Simulation summary

Calculations on S2Se2SnZr (Cm) ((100)-plane biaxial strain: -1.2%) with r²SCAN+D3(BJ) yield an E_strain of 3.120 meV per atom and an average in-plane stress (σ_xx + σ_yy)/2 (tensile > 0) of -1.660 GPa. With CHGNet 0.3.0 (machine-learned potential), we obtain for 4H-Si ((11-20)-plane biaxial strain: +2%) an E_strain of 5.104 meV per atom and an average in-plane stress (σ_xx + σ_yy)/2 (tensile > 0) of 1.688 GPa.